First-principles data

We ran N12 on V₄W₃ [I4/mmm] (applied [110]–[001] shear of +3.6%) and found that its theoretical VBM–CBM gap is 0.00 eV.